DFT results

Within the study of adsorption in BEEF-vdW (on RPBE's structures), Pd₆In₂B (111) (Fm3̄m) (slab: large) is found to have a σ_BEEF-vdW(ΔE_ads(H)) of 0.10 eV, a Bayesian error estimate for the CO adsorption energy (BEEF-vdW) of 0.18 eV and a BEEF-vdW ensemble uncertainty in the adsorption energy difference between H and CO of 0.12 eV. Within the study of adsorption in BEEF-vdW (on RPBE's structures), the (11-20) surface of Ti3S4 (P63/m) (slab: large) is found to have a σ_BEEF-vdW(ΔE_ads(H)) of 0.12 eV. C54 niobium disilicide (311) (Fddd) (slab: large) was studied in the study of adsorption in BEEF-vdW (on RPBE's structures), where its σ_BEEF-vdW(ΔE_ads(H)) equals 0.08 eV. Ti₃NbGaGe₇ (001) (Pmm2) was studied in the study of adsorption in BEEF-vdW (on RPBE's structures), where its σ_BEEF-vdW(ΔE_ads(H)) equals 0.08 eV, its σ_BEEF-vdW(ΔE_ads(N)) equals 0.35 eV and its spread of the difference between the H* and N* binding energies across the BEEF-vdW ensemble equals 0.31 eV. Within the study of adsorption in BEEF-vdW (on RPBE's structures), ordered PtSn₀.₇₅Ge₀.₂₅ (101̄0) (P6₃/mmc) (slab: large) is found to have a σ_BEEF-vdW(ΔE_ads(H)) of 0.12 eV, a Bayesian error estimate for the CO adsorption energy (BEEF-vdW) of 0.19 eV and a BEEF-vdW ensemble uncertainty in the adsorption energy difference between H and CO of 0.11 eV. NbSi (112) (I4₁/amd) (slab: large) was studied in the study of adsorption in BEEF-vdW (on RPBE's structures), where its σ_BEEF-vdW(ΔE_ads(H)) equals 0.06 eV. NbO-type tungsten mononitride (100) (slab: large) was studied in the study of adsorption in BEEF-vdW (on RPBE's structures), where its σ_BEEF-vdW(ΔE_ads(H)) equals 0.09 eV, its σ_BEEF-vdW(ΔE_ads(N)) equals 0.14 eV and its spread of the difference between the H* and N* binding energies across the BEEF-vdW ensemble equals 0.16 eV. The (102) surface of Ti2CuAuSi2 (Pmc21) was studied in the study of adsorption in BEEF-vdW (on RPBE's structures), where its σ_BEEF-vdW(ΔE_ads(H)) equals 0.06 eV. Fe₂Sb (001) (P4/nmm) (slab: large) was studied in the study of adsorption in BEEF-vdW (on RPBE's structures), where its σ_BEEF-vdW(ΔE_ads(H)) equals 0.15 eV, its σ_BEEF-vdW(ΔE_ads(Cl)) equals 0.12 eV and its spread of the difference between the H* and Cl* binding energies across the BEEF-vdW ensemble equals 0.13 eV. Within the study of adsorption in BEEF-vdW (on RPBE's structures), ordered NiSe₀.₅S₀.₅ (101̄0) (R3m) (slab: large) is found to have a σ_BEEF-vdW(ΔE_ads(H)) of 0.15 eV, a σ_BEEF-vdW(ΔE_ads(S)) of 0.11 eV and a spread of the difference between the H* and S* binding energies across the BEEF-vdW ensemble of 0.20 eV. Cu₃AuZn₂ (100) (C2/m) (slab: large) was studied in the study of adsorption in BEEF-vdW (on RPBE's structures), where its σ_BEEF-vdW(ΔE_ads(H)) equals 0.08 eV, its Bayesian error estimate for the CO adsorption energy (BEEF-vdW) equals 0.11 eV and its BEEF-vdW ensemble uncertainty in the adsorption energy difference between H and CO equals 0.06 eV. Within the study of adsorption in BEEF-vdW (on RPBE's structures), ordered Ta₀.₅Nb₀.₅Si₂ (001) (Amm2) is found to have a σ_BEEF-vdW(ΔE_ads(H)) of 0.09 eV. Within the study of adsorption in BEEF-vdW (on RPBE's structures), the (31-1) surface of Zr3TiC4 (C2/m) is found to have a σ_BEEF-vdW(ΔE_ads(H)) of 0.11 eV, a σ_BEEF-vdW(ΔE_ads(N)) of 0.19 eV and a spread of the difference between the H* and N* binding energies across the BEEF-vdW ensemble of 0.13 eV. Within the study of adsorption in BEEF-vdW (on RPBE's structures), the (10-10) surface of Ni3Sn (P63/mmc) (slab: large) is found to have a σ_BEEF-vdW(ΔE_ads(H)) of 0.08 eV, a σ_BEEF-vdW(ΔE_ads(S)) of 0.22 eV and a spread of the difference between the H* and S* binding energies across the BEEF-vdW ensemble of 0.18 eV. Within the study of adsorption in BEEF-vdW (on RPBE's structures), NbSn₂ (110) (I4/mcm) (slab: large) is found to have a σ_BEEF-vdW(ΔE_ads(H)) of 0.08 eV. BaRu₂P₂ (001) (I4/mmm) (slab: large) was studied in the study of adsorption in BEEF-vdW (on RPBE's structures), where its σ_BEEF-vdW(ΔE_ads(H)) equals 0.07 eV, its σ_BEEF-vdW(ΔE_ads(S)) equals 0.15 eV and its spread of the difference between the H* and S* binding energies across the BEEF-vdW ensemble equals 0.19 eV. Fe₂Al (011̄1) (P3̄m1) was studied in the study of adsorption in BEEF-vdW (on RPBE's structures), where its σ_BEEF-vdW(ΔE_ads(H)) equals 0.06 eV, its σ_BEEF-vdW(ΔE_ads(Cl)) equals 0.16 eV and its spread of the difference between the H* and Cl* binding energies across the BEEF-vdW ensemble equals 0.16 eV. ordered PtGe₀.₅Si₀.₅ (100) (P2₁/c) (slab: large) was studied in the study of adsorption in BEEF-vdW (on RPBE's structures), where its σ_BEEF-vdW(ΔE_ads(H)) equals 0.07 eV, its Bayesian error estimate for the CO adsorption energy (BEEF-vdW) equals 0.14 eV and its BEEF-vdW ensemble uncertainty in the adsorption energy difference between H and CO equals 0.13 eV. Within the study of adsorption in BEEF-vdW (on RPBE's structures), TaNiGe (210) (Pnma) (slab: large) is found to have a σ_BEEF-vdW(ΔE_ads(H)) of 0.06 eV, a σ_BEEF-vdW(ΔE_ads(N)) of 0.24 eV and a spread of the difference between the H* and N* binding energies across the BEEF-vdW ensemble of 0.22 eV. Within the study of adsorption in BEEF-vdW (on RPBE's structures), Pt₇Te₁₃ (0001) (P3) (slab: large) is found to have a σ_BEEF-vdW(ΔE_ads(H)) of 0.09 eV, a Bayesian error estimate for the OOH adsorption energy (BEEF-vdW) of 0.39 eV and a BEEF-vdW ensemble uncertainty in the adsorption energy difference between H and OOH of 0.40 eV. Fe₄ZnGa (001) (C2/m) (slab: large) was studied in the study of adsorption in BEEF-vdW (on RPBE's structures), where its σ_BEEF-vdW(ΔE_ads(H)) equals 0.06 eV, its σ_BEEF-vdW(ΔE_ads(N)) equals 0.35 eV and its spread of the difference between the H* and N* binding energies across the BEEF-vdW ensemble equals 0.32 eV. ScAu₂Ga (001) (Amm2) (slab: large) was studied in the study of adsorption in BEEF-vdW (on RPBE's structures), where its σ_BEEF-vdW(ΔE_ads(H)) equals 0.13 eV, its σ_BEEF-vdW(ΔE_ads(S)) equals 0.21 eV and its spread of the difference between the H* and S* binding energies across the BEEF-vdW ensemble equals 0.25 eV. Within the study of adsorption in BEEF-vdW (on RPBE's structures), Cu₆Au₃Si (001) (C2/m) (slab: large) is found to have a σ_BEEF-vdW(ΔE_ads(H)) of 0.12 eV, a σ_BEEF-vdW(ΔE_ads(O)) of 0.26 eV and a spread of the difference between the H* and O* binding energies across the BEEF-vdW ensemble of 0.19 eV. HfZrS₃ (101̄) (C2/m) was studied in the study of adsorption in BEEF-vdW (on RPBE's structures), where its σ_BEEF-vdW(ΔE_ads(H)) equals 0.16 eV.